DFT results

1. Ga₆Te₄SeS (space group Cm, #8): DFT-LDA m_e* 0.27 m_e
2. W₄GaInCu₂O₁₆ (space group C2, #5): r2SCAN meta-GGA (remark: doubtful) m_e* 2.03 m_e